First-principles data

- tantalum heminitride (Ta₂N) [P3̄1m], Sc incorporated on the Ta sublattice: optB86b-vdW on r2SCAN geometries (remark: not checked against measurements) solution energy of Sc relative to bulk Sc and bulk Ta -0.88 eV
- excess Ir atom in non-crystalline MgSiO₃, net charge 0, mean of per-cell minimum-energy sites: HSE06 on r2SCAN geometries (remark: not checked against measurements; a learned potential made the glass; the glass settled further in some cells) solution energy relative to a free Ir atom -2.61 eV